{"compound": "Ga4Ge2TeSe", "space_group": "I-4", "method": "PBEsol+D3", "mixing energy relative to Ga2GeTe and Ga2GeSe in the I-42d structure [meV per atom]": 6.882}